Calculated properties

## Tl$_3$NaBr$_4$ in No. 65, +2% [010] uniaxial strain
DFT-PBEsol results
E$_{strain}$: 1.694 meV atom⁻¹
uniaxial tensile stress (negative in compression): 0.779 GPa

## ordered In$_{0.5}$Ga$_{0.5}$S$_{0.5}$Se$_{0.5}$ in No. 186, sheared by +2.25% between the [1-100] and [0001] axes
rVV10 results
E$_{strain}$: 0.313 meV atom⁻¹
shear stress τ: 0.165 GPa